First-principles data

Formula & Symmetry & Functional & Result \\
\hline
Bi2Y6SbTe3 & C2/m, monoclinic & r2SCAN+rVV10 & tellurium 5p band centre (filled states only, Fermi level at zero) -4.53 eV \\
LaSr5Te6 & C2/m, monoclinic & r2SCAN+rVV10 & tellurium 5p band centre (filled states only, Fermi level at zero) -3.72 eV \\
Ce2SrK3S6 & C2/m, monoclinic & r2SCAN+rVV10 & sulfur 3p band centre (filled states only, Fermi level at zero) -2.27 eV \\
MnCe2Na3Se6 & C2/m, monoclinic & r2SCAN+rVV10 & selenium 4p band centre (filled states only, Fermi level at zero) -2.27 eV \\
Y6Sb3AsS2 & C2/m, monoclinic & r2SCAN+rVV10 & arsenic 4s band centre (filled states only, Fermi level at zero) -11.47 eV; n(As 4p) per atom summed over filled states 4.0; arsenic 4p band centre (filled states only, Fermi level at zero) -3.34 eV; n(S 3p) per atom summed over filled states 4.7; sulfur 3p band centre (filled states only, Fermi level at zero) -5.17 eV \\
MgCu2SbS4 & I-42m, tetragonal & DFT-r2SCAN & sulfur 3p band centre (filled states only, Fermi level at zero) -4.05 eV \\
La8GeAs5 & I-4, tetragonal & r2SCAN+rVV10 & germanium 4p band centre (filled states only, Fermi level at zero) -1.60 eV; n(As 4s) per atom summed over filled states 1.5; arsenic 4s band centre (filled states only, Fermi level at zero) -10.61 eV; n(As 4p) per atom summed over filled states 3.7; arsenic 4p band centre (filled states only, Fermi level at zero) -2.75 eV \\
Pu2SbTe & P4/mmm, tetragonal & r2SCAN+rVV10 & antimony 5p band centre (filled states only, Fermi level at zero) -2.05 eV; n(Te 5s) per atom summed over filled states 1.5; tellurium 5s band centre (filled states only, Fermi level at zero) -11.84 eV; n(Te 5p) per atom summed over filled states 4.2; tellurium 5p band centre (filled states only, Fermi level at zero) -3.56 eV \\
UAsS & P4/nmm, tetragonal & DFT-r2SCAN & arsenic 4p band centre (filled states only, Fermi level at zero) -3.34 eV; n(S 3p) per atom summed over filled states 4.4; sulfur 3p band centre (filled states only, Fermi level at zero) -4.09 eV \\
YZrAs2 & P4/mmm & DFT-r2SCAN & arsenic 4p band centre (filled states only, Fermi level at zero) -3.48 eV \\
YbFrTe2 & R-3m, rhombohedral & r2SCAN+rVV10 & tellurium 5p band centre (filled states only, Fermi level at zero) -1.40 eV \\
Y4C2As & Cmcm, orthorhombic & DFT-r2SCAN & arsenic 4p band centre (filled states only, Fermi level at zero) -2.94 eV \\